Computed values

* YSc2GaN4 in Pmm2, on the lattice of YIn2GaN4: HSE theoretical minimum direct energy gap 3.716 eV